Simulation summary

compound, symmetry, case, method, remark, result
RbAgCl2, P-3m1, -, PET-OMat-S (machine-learned potential), -, elastic constant C11 33.34 GPa; elastic constant C12 20.40 GPa; elastic constant C13 16.78 GPa; elastic constant C33 47.22 GPa; elastic constant C44 -0.60 GPa
HfZrTaS6, -, nanosheet, PBEsol, -, work function 5.3 eV
MgCr3Fe2O8, Cm, -, PBE+U, -, E_form -2.3 eV per atom
AuCuO, Cmme, on the lattice of AgCuO, PBEsol, doubtful, highest Γ-point phonon frequency of the simulation cell 649.6 cm^-1